Formula; Symmetry; Theory; DOS within ~0.2 eV of E_F [states/eV per atom]; Mean magnitude of the group velocity on the Fermi surface [10⁵ m/s]
CuMo; #129; AM05; 0.577; 3.981